Simulation summary

Rb2TlIBr2 [P-3m1] / r²SCAN / electronic permittivity by r2SCAN 3.67
rhombohedral Tl2BrCl [R-3m] / r²SCAN / electronic permittivity by r2SCAN 4.48
orthorhombic Sr2WO5 [Pna2_1] / r²SCAN / electronic permittivity by r2SCAN 4.05
orthorhombic CaPb2Cl6 [Immm] / r²SCAN / electronic permittivity by r2SCAN 3.89
CsTe2O6 [R-3m] / r²SCAN / electronic permittivity by r2SCAN 6.02
hexagonal SrZnOS [P6_3mc] / r²SCAN / electronic permittivity by r2SCAN 4.39
rhombohedral CsBeI3 [R3m] / r²SCAN / electronic permittivity by r2SCAN 3.03
tetragonal KSn2Ta3O10 [P4/mmm] / r²SCAN / electronic permittivity by r2SCAN 4.85
Cs2Nb3ReO12 [R3] / r²SCAN / electronic permittivity by r2SCAN 4.81
hexagonal NaBaP [P-62m] / r²SCAN / electronic permittivity by r2SCAN 7.29
rhombohedral PbHg2Br3Cl3 [R3] / r²SCAN / electronic permittivity by r2SCAN 4.88
trigonal TlGeSbO6 [P312] / r²SCAN / electronic permittivity by r2SCAN 4.84